Computed values

r2SCAN+U shifted to the HSE06 gap gives triclinic V3O2F6 [P-1, triclinic] an index of refraction at 589 nm for light polarized 38° from the c-axis of 2.02, a refractive index for 589 nm light polarised at an angle of 31° to the b-axis of 2.18 and a refractive index at 589 nm in a direction 33° from the a axis of 2.68.

r2SCAN+rVV10 shifted to the HSE06 gap predicts that triclinic C15H13ClN4O2 [P-1, triclinic] has an index of refraction at 589 nm for light polarized 46° from the c-axis of 1.57, a refractive index at 589 nm in another direction 46° from the c axis of 2.01 and a refractive index at 589 nm in a direction 30° from the a axis of 2.07.

r2SCAN shifted to the HSE06 gap predicts that orthorhombic Na3Dy2B3O9 [Amm2, orthorhombic] has a refractive index for 589 nm light polarised parallel to the a-axis of 1.73, a refractive index n along [010] at λ = 589 nm of 1.74 and a refractive index nc at 589 nm of 1.72.

r2SCAN+rVV10 shifted to the HSE06 gap predicts that monoclinic thallium promethium yttrium selenide (Tl2PmYSe4) [P2/m, monoclinic] has a refractive index n along [010] at λ = 589 nm of 2.94, a refractive index for 589 nm light polarised parallel to the a-axis of 2.95 and a RI (λ = 589 nm, ⊥ ab plane) of 3.04.